DFT results

Ca3Zn(SeO3)4 [I41/a] by DFT-r2SCAN => m_e* 2.60 m₀
Ge2SbTe4 [C2/m] by r²SCAN+rVV10 => formation enthalpy -0.01 eV/atom
LaPdAgSi2 [I-4m2] by DFT-r2SCAN => average Bader volume per La atom 21.1 Å³, average Bader volume per Pd atom 19.8 Å³, average Bader volume per Ag atom 18.6 Å³, average Bader volume per Si atom 17.6 Å³
C7H8AuBrN2 [P-1] by r²SCAN+rVV10 shifted to the HSE06 gap => direct absorption edge (α = 1 μm⁻¹) 4.26 eV, computed absorption onset relative to the band gap 0.07 eV, direct absorption edge (α = 10 μm⁻¹) 4.33 eV, coefficient of direct absorption for 589 nm light 0.00 per μm, ideal solar cell efficiency for a 0.5 μm thick absorber with direct absorption only 0.0 %
KBeInCl4 [P21/m] by r²SCAN+rVV10 => m_e* 2.80 m₀
NbV6W [Amm2] by DFT-r2SCAN => partial DOS of Nb 4d states at E_F per eV and Nb atom 0.75, partial DOS of V 3d states at E_F per eV and V atom 1.27, partial DOS of W 5d states at E_F per eV and W atom 0.50
FeIr4Zn2Sn [P4/mmm] by DFT-r2SCAN => magnetic moment on the iron atom 3.45 μB, magnetic moment on the iridium atom 0.27 μB
ordered BaHf0.5Zr0.5N2 [P4mm] by DFT-r2SCAN => stiffness coefficient c11 168 GPa, stiffness coefficient c12 121 GPa, stiffness coefficient c13 73.5 GPa, stiffness coefficient c33 137 GPa, stiffness coefficient c44 36.0 GPa, stiffness coefficient c66 106 GPa
C4H4O4 [Pc] by r²SCAN+rVV10 => K/G 2.17, longitudinal sound velocity v_L 4.14 km s⁻¹, v_t 2.21 km s⁻¹, average speed of sound 2.47 km s⁻¹, Debye characteristic temperature 354 K, lower limit of lattice thermal conductivity 1.1 W/(m·K)
Y4AlN3 [P63/mmc] by DFT-r2SCAN => partial DOS of Y 4d states at E_F per eV and Y atom 0.35, partial DOS of Al 3p states at E_F per eV and Al atom 0.38, partial DOS of N 2p states at E_F per eV and N atom 0.025
SrCuScSe3 [Pnma] by DFT-r2SCAN => electron density-of-states effective mass 1.2 m₀, effective DOS N_c (T = 300 K) 3.1e+19 cm⁻³, energy separation to the next conduction band 0.00 eV, effective hole mass 0.80 m₀, m_dh* 1.1 m₀, effective DOS N_v (T = 300 K) 2.9e+19 cm⁻³
Cs5Au2OI [Immm] by r²SCAN+rVV10 => I quadrupolar coupling magnitude 60.8 MHz, highest ν_NQR(I) 18.2 MHz
Ba2CuAl [Amm2] by DFT-r2SCAN => volume per atom 34.4 Å³/atom
RuRhSn4 [I4/mcm] by DFT-r2SCAN => ε′(633 nm) 2.0, imaginary relative permittivity (2nk) at 633 nm 13
Ca3BiN [P63/mmc] by r²SCAN+rVV10 => electron density-of-states effective mass 0.19 m₀, effective DOS N_c (T = 300 K) 2.1e+18 cm⁻³, energy separation to the next conduction band 0.30 eV, effective hole mass 0.21 m₀, m_dh* 0.25 m₀, effective DOS N_v (T = 300 K) 3.2e+18 cm⁻³
Fe4ZnGaC2 [P-6m2] by DFT-r2SCAN => distance between the nearest iron and carbon atoms 1.90 Å, distance between the nearest iron and gallium atoms 2.58 Å, distance between the nearest iron and zinc atoms 2.64 Å
Cr3N2 [I4/mmm] by DFT-r2SCAN => number of 3d electrons per chromium atom in filled states 4.6, E_F-referenced center of mass of the occupied Cr 3d partial DOS -2.63 eV, number of 2p electrons per nitrogen atom in filled states 4.2, E_F-referenced center of mass of the occupied N 2p partial DOS -5.10 eV
Y4IrPd2 [R-3m] by DFT-r2SCAN => formation enthalpy -0.78 eV/atom
La2CeBr6 [C2/m] by r²SCAN+rVV10 => hole effective mass along [010] 3.9 m₀, effective mass of holes at an angle of 24° to [101] 13 m₀
Mg4Pd5Sn4 [R3m] by DFT-r2SCAN => visible transmittance T_vis at a film thickness of 10 nm 66 %, hyperbolic bandwidth 0.00 eV, mean imaginary part of the interband dielectric function from 800 to 2500 nm 30
CsZnCmS3 [Cmcm] by r²SCAN+rVV10 => formation enthalpy -1.71 eV/atom
beta-MoO3 by r²SCAN shifted to the HSE06 gap => index of refraction along b at a wavelength of 589 nm 2.29, RI at 589 nm (vibration direction 12° from a) 2.52, index of refraction at 589 nm for light polarized 10° from the c-axis 2.57; vs expt.: MoO3 (Pnma): refractive index 2.3
ordered Mg0.4Cd0.2Zn0.4Te [I-4m2] by r²SCAN+rVV10 => K/G 2.64, longitudinal sound velocity v_L 3.67 km s⁻¹, v_t 1.84 km s⁻¹, average speed of sound 2.07 km s⁻¹, Debye characteristic temperature 195 K, lower limit of lattice thermal conductivity 0.41 W/(m·K)
ScHfPd4 [C2/m] by DFT-r2SCAN => mean imaginary part of the interband dielectric function from 800 to 2500 nm 28